Calculated properties

Formula, Space group, Theory, Remark, Energy of mixing from WIr2Co and WNi2Co in the Ama2 structure [meV/atom]
Co2Ir3NiW2, Pm, AM05, doubtful: it includes the strain energy of another functional's geometry, 11.15